DFT results

Within rev-vdW-DF2, Al(N(CH3)2)(Me-amd) adsorbed on Al-terminated NiAl(100) (Me-amd: N,N'-dimethylacetamidinate) is found to have a C–C bond length in the adsorbate of 1.52 Å.